First-principles data

At the r2SCAN with HSE06 band edges level, Si on Sb's site in K2AgSb3O9 [Pn-3] (remark: further charges may be stable) shows a transition level above valence band (0/-1) of 1.60 eV and a transition level below conduction band (0/-1) of 1.32 eV. According to r2SCAN+rVV10, the (102) surface of MgHg2CdTe4 [I-42m] (ending in MgHg2CdTe4 over MgHg2CdTe4, from the bulk band edges) has an ionization energy of 5.43 eV.